DFT results

When an O atom (bonded to 1 Ga and 2 Zn; 2.55 Å from the defect) at interstitial H (charge -1; as H on metal; nearest metals Zn at 1.7 Å, Zn at 1.8 Å, Zn at 1.9 Å, Zn at 2.6 Å and Zn at 3.3 Å) in amorphous Ga-Zn-O with Ga:Zn = 1:2 is calculated with HSE06 on r2SCAN geometries (remark: such values missed their lab check; a learned potential made the glass; usually not the lowest form at this charge), the oxygen-17 quadrupolar coupling C_Q is 4.76 MHz.

When O migration by the interstitial mechanism in NbN in P-6m2 (at the highest saddle for diffusion along [001], O next to 3 N and 6 Nb) is calculated with DFT (r2SCAN) (remark: rough, from a coarse k-mesh), the relaxation volume is 7.7 Å³.

When interstitial H in amorphous In-Si-Zn oxide (In:Si:Zn = 3:1:2) (145-atom sample no. 6) is calculated with r2SCAN + transition-state theory (remark: a learned potential made the glass; the activation energy is too high, to judge by measurements on In-Ga-Zn oxides), the log10 of the effective defect diffusivity in cm²/s at 100 °C, Fermi level at the conduction band minimum, including trapping at charge -1 is -15.3, the log10 of the effective defect diffusivity in cm²/s at 200 °C, Fermi level at the conduction band minimum, including trapping at charge -1 is -12.5, the log10 of the effective defect diffusivity in cm²/s at 300 °C, Fermi level at the conduction band minimum, including trapping at charge -1 is -10.7 and the log10 of the effective defect diffusivity in cm²/s at 400 °C, Fermi level at the conduction band minimum, including trapping at charge -1 is -9.5.

We ran r2SCAN ΔSCF on r2SCAN+rVV10 geometries on an O atom (bonded to 2 O, and to Zr of the surface) of intact adsorbed O3 on bare (-111) surface of monoclinic ZrO₂ (coverage 0.75 per nm²) (remark: not checked against measurements) and found that its initial-state part of the O 1s shift (relative to O bonded to 2 O in gaseous O3) is -3.94 eV.

When the reaction CaBr2* → Ca vacancy + CaBr2(g) at a top Ca atom (originally bonded to 7 F) on CaF2(111) (1.52 nm² cell) is calculated with RPBE//r2SCAN+rVV10 (remark: not checked against measurements; a state may be metastable), the etch product desorption energy is 4.11 eV.

We ran harmonic transition-state theory on optB88-vdW//rev-vdW-DF2 on the reaction AlF* → Al* + F* on Al-terminated NiAl(100) (remark: the same calculation in rev-vdW-DF2 missed its lab check on barriers) and found that its log10 k_fwd (s⁻¹) at 200 °C is 6.4, its log10 k_fwd (s⁻¹) at 300 °C is 7.5, its log10 k_fwd (s⁻¹) at 400 °C is 8.2, its lg(k_rev/s⁻¹) at 300 °C, site-normalised, unit coverages is 5.0 and its base-10 logarithm of the reactive sticking coefficient at 300 °C is 0.0.

We ran r2SCAN on HSE06 geometries on a complex of calcium on the hafnium site and an oxygen vacancy in monoclinic hafnia in P2₁/c (charge -1, spin 1/2, on the O site with 3 Hf at a mean 2.08 Å, about C1 symmetry, nucleus: Hf with 7 O at 2.04 to 2.25 Å, 3.38 Å from the atom with the most spin) and found that its ∫(ρ↑ − ρ↓) dV over the atom's Voronoi cell is 0.007 electrons.

We ran DFT (r2SCAN) on an O atom (bonded to 2 In and 2 Zn at 1.89 to 2.45 Å) in amorphous In-Zn-O with In:Zn = 5:1 (defect-free, quenched sample 6) (remark: such values missed their lab check; a learned potential made the glass) and found that its oxygen-17 quadrupolar coupling C_Q is 3.31 MHz and its quadrupolar asymmetry parameter η_Q is 0.11.

We ran r2SCAN on r2SCAN+rVV10 geometries on the reaction Ti-O + H2 → Ti-H + H-O of one molecule with one Ti-O bond in glassy SrTiO₃ (at one 1.8 Å bond picked as typical, with the attacked Ti bonded to 4 O, and the leaving O to 1 Ti and 4 Sr at angles of 83°, 86°, 106° and 120° to the bond) (remark: not checked against measurements; a learned potential made the glass; the search is unsure in glasses with a metal) and found that its E(pre-reaction complex) − E(empty glass) − E(free molecule) is -0.03 eV.

When a complex of substitutional zinc and substitutional zinc in c-silicon (net spin 1 μB at charge -1 and 0 μB at charge -2) is calculated with hybrid DFT (HSE06) (remark: such values missed their lab check), the PL FWHM (0 K, electron capture, initial charge -1) is 0.09 eV and the 0 K emission peak width (FWHM) for capture of a VBM hole by the -2 charge state is 0.06 eV.

We ran DD-RSH-CAM on copper on the bismuth site in rhombohedral bismuth(III) selenide (remark: this method missed its lab check on levels) and found that its ZPL energy for electron capture by the -1 charge state is 0.33 eV, its reorganization energy for electron capture by the q = -1 defect is 0.62 eV, its mean phonon energy of the q → q − 1 electron-capture transition with q = -1 is 10 meV, its lower limit of the Huang-Rhys parameter for electron capture at q = -1 is 64.2 and its classical electron capture barrier for charge state -1 is 0.03 eV.

We ran r2SCAN+rVV10 on the band of the symmetric C-H stretch of CH2 bonded to two C (2 modes per cell) at the reacting site after the step Ru(EtCp)2 → C14H17Ru* + H* (Ru(EtCp)2 dissociates at a C-H bond of an ethyl's CH3) on Ir(111) with no preadsorbed species (1.0 nm² cell) (remark: not checked against measurements; the product may have lower forms) and found that its infrared band strength per cell for out-of-plane polarisation is 5.1 km/mol.

We ran DFT (r2SCAN) on sodium diffusion via vacancies in RuTi in Pm-3m (on Ru's site, paired with a vacancy of Ru) (remark: not checked against measurements) and found that its binding energy of the solute–vacancy pair (positive values mean binding) is 0.05 eV.

We ran rev-vdW-DF2 on AlCl₂* on AlCl-precovered Rh(111), 9.9 AlCl nm⁻² (1.01 nm² cell) (remark: an adsorbed state may be short-lived) and found that its r(Al–Cl) within the adsorbate is 2.09 angstrom.

We ran hybrid DFT (HSE06) on a Si dangling bond (backed by three O) with Sb in place of the Si near the interface of SiO2 on Si0.75Ge0.25(001) strained to Si (3.6 Å into the amorphous SiO2 from interface 2) (remark: one site in one model) and found that its net spin magnetic moment in charge state 0 is 0.00 μB, its minimum bond length at the Sb atom (Sb–O bond), charge state 0 is 1.928 angstrom and its atomic charge of Sb in the intrinsic atomic orbital basis, charge state 0 is 1.58 e.

We ran r2SCAN+rVV10 on rock salt-type GaN:Mg,Sn (12.5% Mg, 12.5% Sn, relative to all cations) (stress-free, one quasi-random Ga36Mg6Sn6N48 cell) and found that its Bader charge of Ga (average) is 1.74 e, its Bader charge of Sn (average) is 2.23 e, its Bader charge of Mg (average) is 1.72 e and its Bader charge of N (average) is -1.80 e.